DFT results

| Crystal | Space group | Case | Theory | Remark | Result |
|---|---|---|---|---|---|
| BaScSi | P4/nmm | (100) surface, 4.8 Å film | HSEsol | - | E_vac − EF 2.6 eV |
| C1 Ge9 Si2 | No. 156 | neutral Ge-site vacancy (site 7 of 9), 48-atom supercell | DFT-LDA | - | electronic density of states near the Fermi level (within about 0.4 eV) 0.138 states/eV per atom |
| Sc1 Sn1 Y1 | No. 129 | - | BLYP | - | electronic density of states near the Fermi level (within about 0.4 eV) 1.110 states/eV per atom |
| Mn1 Pt2 Zr1 | - | (100)-oriented film, film thickness ~8 Å | HSE06 hybrid DFT | - | electronic density of states near the Fermi level (within about 0.2 eV) 0.435 states/eV per atom; degree of spin polarisation around EF 17.29 %; maximum local spin moment 4.508 μB |
| N8 Ta1 Y3 Zr3 | No. 166 | neutral Y antisite on the Zr site, 30-site supercell, all Δμ = 0 relative to the elemental phases | DFT (PBEsol) | - | ΔEf 0.7 eV |
| Pd2 Si2 Sr1 (100) | No. 139 | 8.5 Å thick layer | AM05 | - | E_vac − EF 3.4 eV |
| Ba8 Bi5 Te1 | No. 82 | neutral Te antisite on the Bi site (site 2 of 2), 28-atom supercell | r2SCAN meta-GGA | doubtful: the average over energy may be far from the value at the Fermi level itself, and can even change the other way | electronic density of states near the Fermi level (within about 0.4 eV) 0.574 states/eV per atom |
| Ca1 Cu2 Mg2 (010) | No. 36 | 9.0 Å thick layer | r2SCAN meta-GGA | - | E_vac − EF 3.3 eV |
| Ag1 F4 Rh1 | No. 15 | neutral Ag-site vacancy, 24-site supercell, all Δμ = 0 relative to the elemental phases | r²SCAN+D3(BJ) | - | ΔEf 1.1 eV |
| Y5Bi4S | I4/m | - | SOGGA | doubtful: it includes the strain energy of another functional's geometry | formation energy -1.1 eV atom⁻¹ |
| RhAu2Zn3 | P4/mmm | neutral Zn vacancy (14-fold site), 24-atom cell, from the pure elements | AM05 | doubtful: it includes the strain energy of another functional's geometry | ΔEf 1.6 eV |
| Al4 As1 Ga3 P6 | No. 8 | neutral Ga-site vacancy (site 1 of 3), 28-atom supercell | DFT-LDA | doubtful: the moment doesn't fit the electron count, so bands are partly filled on this k-mesh | total magnetization of the cell 0.772 μB; maximum local spin moment 0.104 μB |